DFT results

Formula	Space group	Case	Method	Remark	Result
Pb<sub>3</sub>HfTi<sub>2</sub>O<sub>9</sub>	P4mm	-	HSE06	-	heat of formation -2.42 eV atom⁻¹
CuCrSe<sub>2</sub>	R3m	external pressure of 10 GPa	HSE06	-	magnetic moment 0.75 μB/atom
In<sub>2</sub>AlN<sub>2</sub>Sb	P3m1	-	SCAN+rVV10	-	heat of formation -0.28 eV atom⁻¹
CsTaOBrCl<sub>3</sub>	P1	-	PBEsol	-	V/N 28.6 Å³/atom
yttrium copper tin sulfide (YCuSnS₃)	P2₁/m	-	r2SCAN	-	electron effective mass 0.85 m₀
Pb<sub>3</sub>ZnS<sub>3</sub>Se	P3m1	-	PBEsol	-	hole eff. mass (directional harmonic avg.) 0.631 m₀
PtPbSeTe	Amm2	-	TM	doubtful: it includes the strain energy of another functional's geometry	heat of formation -0.14 eV atom⁻¹
NaLa2TaS4O2	P1	-	PBEsol	-	static k value 27.3
ordered Ge<sub>0.25</sub>Si<sub>0.75</sub>	Cc	+1.5% uniaxial strain parallel to [100]	GFN1-xTB (tight binding)	-	calculated band gap 0.00 eV
MgSnTe<sub>2</sub>	R-3m	external pressure of 2 GPa	HISS	-	average DOS within approximately ±0.2 eV of the Fermi level 0.012 states/eV per atom
MgYAu<sub>2</sub>Cd<sub>2</sub>	P-3m1	under biaxial strain of +1% in the (0001) plane	HSE12	-	lowest optical phonon frequency at Γ (imaginary shown as negative) 48.54 cm-1
Ag<sub>2</sub>GaBSeS<sub>3</sub>	P1	-	PBEsol	-	static k value 10.9